Simulation summary

* BiW3Ta [P4/nmm]: r2SCAN+rVV10 volume 19.2 Å³/atom
* Ti9N10 [R-3m]: r2SCAN meta-GGA volume 9.5 Å³/atom
* Fe2HfB4 [Immm]: r2SCAN meta-GGA volume 9.2 Å³/atom
* VCu3Te2Se2 [Cmm2]: r2SCAN+rVV10 volume 23.1 Å³/atom
* Ti4Sb3Te [P63/mmc]: r2SCAN meta-GGA volume 22.2 Å³/atom
* MoInAs22Te12Se24 [P1]: r2SCAN+rVV10 volume 26.1 Å³/atom
* Hg3Cs2C22 [Cmcm]: r2SCAN meta-GGA volume 14.2 Å³/atom
* In14Mg9GeS32 [P1]: r2SCAN meta-GGA volume 22.2 Å³/atom